Computed values

- O-deficient site (V_O) with added S close to the a-SiO₂/a-InGaZnO₄ interface, 0.3 Å from interface 1 on the amorphous SiO₂ side: HISS (remark: one site in one model; includes a wider rearrangement of the stack; its depth differs with its charge; the same calculation in HSE06 missed its lab check) transition level above valence band of amorphous InGaZnO4 (+2/0) 2.16 eV
- substitutional tungsten (W_Ga) with additional hydrogen near the a-HfO₂/a-InGaZnO₄ heterointerface, 1.4 Å from interface 1 on the amorphous InGaZnO₄ side: HISS (remark: one site in one model; one charge is only metastable; the glass itself may hold the carrier; not checked against measurements) transition level above valence band of amorphous InGaZnO4 (+1/0) 4.07 eV